DFT results

HSE06 predicts that Bi on N's site in free-standing monolayer h-BN (remark: such values missed their lab check) has a charge-state transition level (+/0) referenced to the VBM of 0.35 eV, an ε(+1/0) vs. vacuum of -6.22 eV, a charge-state transition level (0/-) referenced to the VBM of 5.42 eV and an ε(0/-1) vs. vacuum of -1.15 eV.
rev-vdW-DF2 predicts that the AlCl3 adsorbate on the NiAl(110) slab with mixed Al–Ni termination and a pre-existing Cl adlayer of 7.5 atoms/nm² (0.94 nm² cell) (remark: the layer rearranges into a higher form than its reference, and a lower one may exist; an adsorbed state may be short-lived) has a shortest adsorbate-to-substrate Al–Ni bond distance of 2.54 Å, a shortest adsorbate-to-substrate Cl–Al bond distance of 2.33 Å and a length of the longest Al-Cl bond within the adsorbed species of 2.33 Å.
rev-vdW-DF2//PBE0-D3(BJ) gives the gas-phase reaction AlCpI2 → AlCpI + I (remark: not checked against measurements) an enthalpy of reaction at 298 K of 288.2 kJ mol⁻¹.
RPBE + a Boltzmann size-effect model gives calcium nickel nitride (P42/mmc) (averaged over orientations, single crystal with fully diffuse surfaces) (remark: not checked against measurements; its bulk resistivity comes from a calculation that missed its lab check) a 295 K resistivity of a square nanowire, 5 nm × 5 nm cross-section of 458 μΩ·cm, a 295 K resistivity of a square nanowire, 10 nm × 10 nm cross-section of 249 μΩ·cm, a 295 K resistivity of a square nanowire, 20 nm × 20 nm cross-section of 144 μΩ·cm and a 295 K resistivity of a square nanowire, 50 nm × 50 nm cross-section of 80.8 μΩ·cm.
r²SCAN-D4//ωB97X-D3(BJ) predicts that gaseous AuBr3 (name: gold tribromide) (remark: not checked against measurements; an electronic state is unsure) has an ionisation energy (vertical) of 9.65 eV.
rev-vdW-DF2 gives AlH(CH3)I(ads) → AlHI(ads) + CH3(ads) on γ-TiAl(110) with Al termination (remark: this method puts whole depositions too far uphill) a surface reaction energy ΔE, each adsorbate in its own cell of 0.36 eV.
HSE06 + transition-state theory with r²SCAN prefactors gives interstitial hydrogen in amorphous indium gallium zinc oxide (In:Ga:Zn = 4:2:3) (mean over sites) (remark: a learned potential made the glass; not checked against measurements; in r2SCAN it would probably ionise first at some sites) a log10(k/s⁻¹) of the lowest-barrier metal-to-metal H hop at 100 °C, q = -1 of 2.8, a log10(k/s⁻¹) of the lowest-barrier metal-to-metal H hop at 250 °C, q = -1 of 5.7 and a log10(k/s⁻¹) of the lowest-barrier metal-to-metal H hop at 400 °C, q = -1 of 7.4.
rev-vdW-DF2 predicts that H(ads) on the Al-terminated (100) face of RuAl (the most weakly bound atom of an adsorbed layer of 9.8 H atoms/nm² (7 per cell), with the others left on the surface, most stable site) has a max. host atom displacement (combined effect of all H in the cell) of 0.26 Å and an energy cost of the host-lattice distortion caused by all H atoms in the cell together of 0.70 eV.
PBEsol at r²SCAN's lattice predicts that the point defect H_{i} in zinc-blende Si0.5Ge0.5 (an ordered alloy, charge -1, C3v symmetry, local vibrational mode: the 2nd highest of 3, a bend or wag of H across its bond to Si, 2-fold degenerate) has a harmonic mode frequency ω (64-site supercell, Brillouin zone sampled at one point) of 776 cm-1.
HSE06 on r²SCAN geometries predicts that an O atom (bonded to 2 Ga and 2 Zn; 3.32 Å from the defect) at interstitial H (charge -1; as H on metal; nearest metals Ga at 1.6 Å, In at 2.5 Å, In at 2.8 Å, In at 3.1 Å and Ga at 3.2 Å) in amorphous-phase InGaZnO4 (remark: such values missed their lab check; a learned potential made the glass; usually not the lowest form at this charge) has a ¹⁷O quadrupole coupling C_Q (eQV_zz/h) of -3.62 MHz.
a mean-field microkinetic model on optB88-vdW//rev-vdW-DF2 (worse than guessing on published processes) gives two-step thermal ALD of Ru on Ru(0001), with a [RuCl2(CO)3]2 dose followed by a H2 dose (doses: 10 Pa for 2 s then 100 Pa for 10 s, with 5 s purges) (remark: this model missed its lab check; the model has no sink for the precursor's carbon, so any that stays limits growth; unlimited, CVD-like growth from an endless supply of gas) a net per-cycle Ru growth at 400 °C of 14 atoms/nm².
LAK on r²SCAN geometries gives a Zn atom (bonded to 4 O; 3.83 Å from the defect) at an O vacancy holding two H (charge 0; as two H on metals; the missing O was bonded to 1 In, 1 Ga and 2 Zn; nearest metals Zn at 1.9 Å, Ga at 1.9 Å, Zn at 2.2 Å, In at 2.8 Å and Ga at 3.4 Å) in a-In–Ga–Zn–O with cation ratio In:Ga:Zn = 3:1:2 (remark: such values missed their lab check; a learned potential made the glass) a ⁶⁷Zn NMR quadrupolar coupling parameter C_Q of 26.3 MHz.
transition-state theory on optB88-vdW//r²SCAN+rVV10 gives the reaction CF3C2H4SH → C3H4F3S* + H* (by S-H scission, opening one of the surface's Si-N bonds) on amorphous Si3N4 surface with 4.3 NH2 nm⁻² and 4.3 NH nm⁻² (1.16 nm² cell, gas at 10 Pa) (remark: r2SCAN+rVV10 missed its lab check on sticking probabilities; its edge-sharing tetrahedra may be unusually reactive; one patch of a glass that a learned potential made; the slab has a lower form; with estimated vibrations) a log10 of the forward rate constant from the adsorbed state (s⁻¹) at 250 °C of 4.8.
r2SCAN predicts that a nearest-neighbor V_{O}–N_{O} pair in hexagonal lanthana (P-3m1) (in its lowest form at each charge) (remark: not checked against measurements) has a relaxation volume ΔV_rel of the 0 charge state of 5.8 Å3.
transition-state theory on r²SCAN+rVV10 with rev-vdW-DF2's prefactor gives one N atom adsorbed on the Ta-terminated side of a clean θ-TaN(0001) slab (remark: this method missed its lab check on barriers; the slab's magnetism may be an artefact) a site-to-site jump frequency per path along the easiest direction at 25 °C of 140000 s⁻¹, a site-to-site jump frequency per path along the easiest direction at 100 °C of 5.3e+06 s⁻¹, a site-to-site jump frequency per path along the easiest direction at 250 °C of 3.3e+08 s⁻¹ and a site-to-site jump frequency per path along the easiest direction at 400 °C of 3.3e+09 s⁻¹.
ωB97M-V/SMD//B3LYP-D4 predicts that OH⁻-induced Si–Si cleavage of SiF3-SiH3 in water (cluster model for Si) (3 further explicit waters, etchant at 1 mol/L, associative path) (remark: this method missed its lab check; no saddle was found, so a constrained structure stands in for it) has a relative electronic energy of TS1 (Si–O bond forming, separated reactants = 0) of -21.3 kJ mol⁻¹.
rev-vdW-DF2 predicts that the SiHCl3 adsorbate on a Si/Ti-terminated (131) slab of C54-type TiSi2 (bulk axes a < b < c) has a change in zero-point energy upon adsorption of 0 eV, a net adsorbate charge (Bader partitioning of the electron density) of -0.12 e, a work function shift on adsorption at 1 adsorbate per 1.11 nm² of -0.40 eV and a largest harmonic frequency of the adsorbed species of 2130 cm-1.
r²SCAN on HSE06 geometries predicts that a nearest-neighbor Mg_{Si}–As_{Si} pair in α-quartz silicon dioxide (charge 0, spin 1/2, about C1 symmetry, nucleus: Si with 4 O at 1.61 Å, 1.61 Å from the atom with the most spin) (remark: HSE06, which gave the structure, may spread the hole too far; the isotropic part lacks core polarization) has a Si-29 contact hyperfine constant of 23.6 MHz and an A_dip(²⁹Si) (A∥ = A_iso + 2A_dip) of 0.66 MHz.
r2SCAN gives Si-substituted GaN (P63mc, Ga-site dopant fraction 6.25%, dopant concentration 2.7×10²¹ cm⁻³) (periodic array of neutral dopants, at the undoped r2SCAN lattice, no spin-orbit coupling) (remark: not checked against measurements) a root-mean-square matrix element for electron scattering by dopants, multiplied by the cell volume, at wavevector transfer 0.61 Å⁻¹ and 1.21 eV from the band edge of 33 eV Å³.
ωB97M-V/SMD//B3LYP-D4 predicts that the intermediate in the aqueous cleavage of the Ga-N bond of Ga(OH)2(H2O)-NHGa(OH)2(H2O) (a cluster model of GaN) by NH2OH (by its O) (3 further explicit waters, etchant at 1 mol/L, a path on which the metal first binds the new group; at this point: with the bond whole and a new group other than water on the metal) has a Ga-N Wiberg bond order (bond to the leaving group) of 0.51, an IAO-derived charge of the gallium center of 1.28 e and an IAO charge on the leaving N of -0.95 e.
HSE06-D3//r²SCAN+rVV10 gives clean monoclinic HfO2(001) substrate after WF6 adsorption (coverage 0.95 per nm², intact) (remark: not checked against measurements; the surface is metastable, as it has a lower form; at best metastable, as a reacted form is lower in r2SCAN+rVV10; a bond of the surface opens) an adsorption energy, defined as E(adsorbate/surface) − E(surface) − E(free adsorbate) of -3.50 eV.
ωB97X-D3(BJ) gives gaseous WSCl3⁻ (triplet, anion of: trichlorosulfidotungsten) a W–S separation of 2.143 Å, a shortest central atom–ligand distance d(W–Cl) of 2.324 Å, a longest centre–ligand distance r_max(W–Cl) of 2.334 Å, a Cl-W-Cl bond angle (min.) of 101 degrees, a max. bond angle Cl-W-Cl of 111 degrees and a smallest Cl–W–S bond angle of 113 degrees.
harmonic transition-state theory on rev-vdW-DF2 predicts that MoOBr3(ads) → MoOBr2(ads) + Br(ads) on the Mo(110) surface (remark: this method missed its lab check on barriers; further bonds break past the saddle) has a 200 °C forward rate constant, log10(k/s⁻¹) of 11.3, a 300 °C forward rate constant, log10(k/s⁻¹) of 11.5, a 400 °C forward rate constant, log10(k/s⁻¹) of 11.6 and a log10(k_rev/s⁻¹) at 300 °C, per site at unit coverages of 10.4.
CCSD(T)//ωB97X-D3(BJ) predicts that Cl-atom loss on electron ionization of gaseous CCl2Br (products: CClBr⁺ + Cl + 2 e⁻) (remark: not checked against measurements) has a thermochemical threshold at 0 K of 11.83 eV.